crystal & space group & system & theory & remark & result \\
\hline
zinc-blende InP & F-43m & vacancy of In next to a vacancy of P, charge -1, spin 1/2, about C3v symmetry, nucleus: P with 4 In at 2.53 to 2.61 Å, 2.53 Å from the atom with the most spin, mean of 6 alike & DD-PBE0 on HSE06 geometries & this charge is never the stable one & atomic spin population (Voronoi partitioning) 0.019 electrons \\
reaction W(N(CH3)2)2* → W(CH3NCH2)(N(CH3)2)* + H* on W(110) & - & - & r2SCAN+rVV10//rev-vdW-DF2 & this method puts whole depositions too far uphill & surface reaction energy ΔE, each adsorbate in its own cell -0.92 eV \\
gaseous CoMe(CO)2 & - & name: dicarbonyl(methyl)cobalt & ωB97M-V//ωB97X-D3(BJ) & - & spin multiplicity of the ground state 3 \\
Ru & P6_3/mmc, #194 & rhenium on a ruthenium site at a coherent twin boundary (CTB) on (10-12) & DFT-r2SCAN & not checked against measurements & segregation energy at the smaller site in the fault plane (negative = bound) -0.019 eV \\
OH-terminated amorphous Al2O3 (7.2 OH nm⁻²) & - & reaction Ru(tmm)(CO)3 → Ru(tmm)(CO)2* + CO (Ru(tmm)(CO)3 = tricarbonyl(trimethylenemethane)ruthenium) at a full inhibitor layer of (dimethylamino)trimethylsilane (bound by SiMe3(NMe2) + H* → SiC3H9* + C2H7N; 2.7 per nm²), 1.11 nm² of surface per supercell & ωB97M-V//r2SCAN+rVV10 & not checked against measurements; a higher saddle may lie on the way; from a constrained structure, not a true saddle; one patch of a glass that a learned potential made; the slab has a lower form & ΔE_TS (vs. separated reactants) 2.12 eV; activation barrier from the adsorbed state 2.83 eV; change in transition-state energy on inhibition, inhibited minus uninhibited, most favourable site on each surface 1.41 eV \\
pristine AlN(10-10) & - & surface Al atom (bonded to 3 N, and to C of the adsorbate; 0.2 Å above the adsorbate-free surface's top heavy atom) beside reacted SiMe4 (split into C3H9Si (on Al and N) and CH3 (on Al)), adsorbed at a surface density of 1.08 × 10¹⁴ per cm² & r2SCAN on r2SCAN+rVV10 geometries & other products may be lower & net Bader charge of the aluminum atom in the ground state 2.37 e; Bader charge on core-ionised Al, counting the hole's positive charge 2.55 e \\
formation of the CH2CFCH2⁺/H⁻ ion pair in electron collisions with free CH3CF=CH2 molecules & - & parent molecule: 2-fluoropropene & r2SCAN-D4//ωB97X-D3(BJ) & not checked against measurements & thermochemical reaction threshold ΔE(0 K) 11.55 eV \\
MgO & Fm-3m, #225 & Cr interstitial & r2SCAN with HSE06 band edges & a lower state may be missing; less sure for a partly filled d or f shell; an unsure finite-size correction; the host's gap may be too narrow & (3+/2+) CTL above the VBM 3.07 eV; (3+/2+) CTL below the CBM 3.47 eV \\
B2Zr & P6/mmm, #191 & Al diffusion via vacancies, on the Zr sublattice, in a pair with one Zr vacancy & PBEsol on r2SCAN geometries & not checked against measurements; activation energies built on it missed their lab check & in-plane migration barrier, (001) plane 5.12 eV; upper limit on the migration energy for diffusion in all three dimensions 8.48 eV; highest transition-state energy among the impurity hops, referenced to the ground-state impurity–vacancy complex 1.18 eV \\
O_i in the W(110)-electrode/amorphous SiO2/W(110)-electrode stack with 1.8 nm⁻² of excess O & - & 2.0 angstrom from the electrode's outer atomic plane at interface no. 2, 8.8×10¹³ per square centimetre & LAK & one site in one model; not checked against measurements & E_f(E_F,electrode) relative to molecular O2 -4.06 eV \\
amorphous InGaZnO_x (In/Ga/Zn molar ratio 1/3/6) & - & O atom (bonded to 2 Ga and 2 Zn; 2.69 Å from the defect) at interstitial H (charge +1; as a hydroxyl; nearest metals Zn at 2.2 Å, Zn at 2.4 Å, Zn at 2.4 Å, Ga at 2.6 Å and Zn at 2.8 Å) & HSE06 on r2SCAN geometries & such values missed their lab check; a learned potential made the glass; includes a lasting rearrangement of the glass & NQCC C_Q for ¹⁷O -2.96 MHz \\
InGaZnO4 with an amorphous structure & - & O atom (bonded to 2 In and 1 Ga; 2.85 Å from the defect) at an O vacancy holding two H (charge +2; as one H on metal and a hydroxyl; the missing O was bonded to 1 In, 1 Ga and 1 Zn; nearest metals Ga at 1.8 Å, In at 2.4 Å, Zn at 2.5 Å, Zn at 3.0 Å and Ga at 3.6 Å) & HSE06 on r2SCAN geometries & such values missed their lab check; a learned potential made the glass & NQCC C_Q for ¹⁷O 4.72 MHz \\
substrate-free ZrO2 film with a thickness of 12 cation layers, cut parallel to the (011) plane of the polar Pca21 crystal & - & c-axis polarization, per 38 Å² cell: 1 extra OH⁻ on the positive side, 1 extra H⁺ on the negative side & r2SCAN+rVV10 & not checked against measurements & cation interlayer distance d_7,8, counted from the positive polar face 1.785 Å; cation interlayer distance d_8,9, counted from the positive polar face 1.810 Å; cation interlayer distance d_9,10, counted from the positive polar face 1.767 Å; cation interlayer distance d_10,11, counted from the positive polar face 1.875 Å; cation interlayer distance d_11,12, counted from the positive polar face 1.622 Å \\
ZrCl4 adsorbed on a bare In0.5Ga0.5As(110) slab & - & adsorbed as the whole molecule, 0.69 per square nanometre & RPBE-D3//r2SCAN+rVV10 & the same calculation in r2SCAN+rVV10 missed its lab check; the alloy is an ordered stand-in & adsorption energy (negative if bound) -1.01 eV \\
4H-CSi & - & Se incorporated on the C sublattice, hexagonal C site, spin moment 0 μB in charge state +2 and 1 μB in charge state +1 & DFT-HSE06 & from an extrapolated curve; such barriers missed their lab check, and real ones can be far lower & classical electron capture barrier at charge +2 from the configuration coordinate diagram 0.04 eV; activation barrier for capture of an electron at charge +2, Marcus model 0.01 eV; Marcus-theory energy barrier to hole capture, initial charge +1 1.98 eV \\
beta-N4Si3 & - & Rh interstitial, total magnetic moment 1 μB for q = +2 and 2 μB for q = +1 & DD-r2SCAN + one-dimensional multiphonon theory with HSE06 coupling & a lower electronic state was found; other routes probably dominate; such values missed their lab check badly, and real capture can be far faster & hole capture cross section by direct multiphonon emission at 300 K for the defect in charge state +1 1.8e-21 cm² \\
nitrided SiO2 layer on the basal faces of 4H-SiC & - & Si atom (bonded to 4 C at 1.88 to 1.94 Å; 2.1 Å from the defect's centre; 3.1 Å into the 4H-SiC from the interface at the Si face (0001) of 4H-SiC) at interstitial H (charge +1; 4.5 Å into the 4H-SiC from the interface at the Si face (0001) of 4H-SiC) in a stack & r2SCAN ΔSCF on HSE06 geometries & atoms' shifts narrowly missed their lab check; one small model of the interface; the frozen core made Si's shifts 12% too large in test molecules & Si 2p CLS vs. the same atom with the defect absent 0.63 eV \\
pair of neutral F and Pt atoms in vacuum & - & lowest state found, impact parameter b = 0, vs. E_cm & scalar-relativistic Hartree-Fock & not checked against measurements & closest-approach distance at 1000 eV 0.507 Å; closest-approach distance at 3000 eV 0.3453 Å \\
RhCl2* + H* → RhCl* + HCl* on Si-terminated RhSi(011) (MnP-type, b < a < c) & - & - & rev-vdW-DF2 & this method missed its lab check; no saddle was found on the path & ΔE_max of the proposed path vs. separately adsorbed reactants 0.90 eV \\
NNi2W3 & P4_132, #213 & cell and coordinates from the r²SCAN meta-GGA & HSE06 + Boltzmann transport with a constant mean free path & the same calculation in r2SCAN missed its lab check & apparent carrier density 1/(e·abs(⟨R_H⟩)) at 295 K 1.10 ×10²² cm⁻³; μ_Hall/ℓ (T = 295 K, MFP ℓ in nm) 1.41 cm² V⁻¹ s⁻¹ \\
wurtzite GaN & P63mc & O on N's site, charge +1, C3v symmetry, local vibrational mode: the 2nd highest of 2, in a phonon gap & DFT-r2SCAN & - & mode kinetic energy fraction on the defect O 0.85; kinetic energy fraction of the mode localized on a Ga neighbor at 2.04 Å from the defect O 0.02; angle between the c axis and the displacement of the defect O atom 1 degrees \\
bare Cu(111) versus β-Si3N4(0001) with 6.0 OH and 6.0 NH per nm² & - & initial uptake of HfCl4 after the inhibitor acetic acid (100 Pa; a layer with a one-molecule gap in each cell wherever it stays), under 10 Pa of precursor & transition-state theory on optB88-vdW//r2SCAN+rVV10 (no better than guessing on published processes) & r2SCAN+rVV10 missed its lab check on sticking probabilities; first steps on ideal surfaces, not a film's selectivity; the limits are for a further step that takes 1 s or no time; the slab has a lower form; this approach missed its lab check on selectivity; uptake on Cu(111) is rough; uptake on hydroxylated Si3N4 may be too low & lower bound of log10 of the Cu(111)-to-hydroxylated-Si3N4 uptake-rate ratio at 150 °C 0.0; lower bound of log10 of the Cu(111)-to-hydroxylated-Si3N4 uptake-rate ratio at 250 °C 0.0; lower bound of log10 of the Cu(111)-to-hydroxylated-Si3N4 uptake-rate ratio at 350 °C 2.6; upper bound on log₁₀(r_Cu(111)/r_Si3N4) for hydroxylated Si3N4 at 150 °C 6.5; upper bound on log₁₀(r_Cu(111)/r_Si3N4) for hydroxylated Si3N4 at 250 °C 6.2; upper bound on log₁₀(r_Cu(111)/r_Si3N4) for hydroxylated Si3N4 at 350 °C 6.0 \\
gas-phase reaction TiI4 + H2 → TiHI3 + HI & - & - & transition-state theory on r2SCAN-D4//PBE0-D3(BJ) & not checked against measurements; the saddle lies below the separated products & decadic logarithm of the rate per molecule (s⁻¹) at T = 200 °C with 100 Pa of the co-reactant -13.3; decadic logarithm of the rate per molecule (s⁻¹) at T = 300 °C with 100 Pa of the co-reactant -10.1; decadic logarithm of the rate per molecule (s⁻¹) at T = 400 °C with 100 Pa of the co-reactant -7.9 \\
MoO(NH3)Cl4* → MoO(NH3)Cl3* + Cl* on the Mo/N-terminated β-Mo2N(001) surface & - & - & r2SCAN+rVV10//rev-vdW-DF2 & this method puts whole depositions too far uphill & surface reaction energy ΔE, each adsorbate in its own cell -2.50 eV \\